| Formula | Case | Method | Remark | V(r = 0.07 Å) [eV] | V(r = 0.1 Å) [eV] | V(r = 0.125 Å) [eV] | V(r = 0.15 Å) [eV] | V(r = 0.2 Å) [eV] | V(r = 0.25 Å) [eV] |
|---|---|---|---|---|---|---|---|---|---|
| isolated neutral N–Ne atom pair | lowest electronic state found, relative to the separated-atom limit | scalar-relativistic PBE0 | not checked against measurements | 9169.8 | 5466.7 | 3835.9 | 2817.2 | 1683.6 | 1112.5 |